Computed values

compound & space group & case & method & density of states within about 0.4 eV of the Fermi level [states/eV per atom] \\
\hline
W2InGaO8 & Imm2 & at 3 GPa & HSE12 & 0.204 \\